| Crystal | Symmetry | System | Method | Remark | Isotropic ⁶⁷Zn hyperfine coupling a [MHz] | Axial ⁶⁷Zn hyperfine coupling b (A∥ = a + 2b) [MHz] |
|---|---|---|---|---|---|---|
| wurtzite zinc oxide | P6_3mc | V_Zn-Si_Zn complex, charge +1, spin 1/2, about C1 symmetry, nucleus: Zn with 4 O at 1.93 to 2.01 Å, 2.01 Å from the atom with the most spin | r2SCAN on HSE06 geometries | the isotropic part lacks core polarization | -18.3 | 2.75 |